Compound, Space group, System, Theory, Remark, Electron band mass [m_0]
monoclinic In2ScAlO6, No. 8, -2% [100] uniaxial strain, DFT (PBE), -, 0.30
trigonal Ge2Si, No. 156, -, DFT (PBEsol), -, 0.27
cubic perovskite CaZrO3, -, -, r2SCAN meta-GGA, -, 0.53
trigonal InAl2As2Sb, No. 156, -, vdW-DF-cx, doubtful: the gap is so narrow that the bands may be inverted, 0.04
HfZrS4, -, atomically thin sheet, DFT (PBE), doubtful, 0.49
cubic SrCaHfZrO6, No. 216, under 12 GPa, GLLB-SC, -, 0.56
tetragonal SrCaTi2O6, No. 99, +3.6% equibiaxial strain in (001), DFT-LDA, -, 0.57
rhombohedral ScIn3O6, No. 146, -, r2SCAN+rVV10, -, 0.29
tetragonal La2ScAlO6, No. 87, +1% [100] uniaxial strain, DFT (PBEsol), -, 0.68
hexagonal AuCuGa2O4, No. 187, -, PW91, -, 0.43
LaScB2Se6, R-3, on the lattice of LaScB2S6, DFT (PBEsol), -, 0.71
Ga3AlP4, Amm2, +1% biaxial strain in the (001) plane, PBEsol+D3, doubtful, 0.22
monoclinic Au2Na3Ag3Se4, No. 8, -, DFT (PBE), -, 0.45
AlB3N3P, Imm2, -, MS2, -, 0.53
trigonal WMoSeTe3, No. 156, -0.5% equibiaxial strain in (0001), DFT-LDA, doubtful, 0.48
hexagonal BN, -, +1.6% [1-100] uniaxial strain, rev-vdW-DF2, -, 0.52